First-principles data

Substitutional N (NGe) in diamond-cubic germanium (defect charge of -1) was studied in DFT (PBEsol) (remark: from a small supercell, whose images affect the defect strongly), where its distance from N to Ge (the 4 nearest Ge) equals 2.13 Å.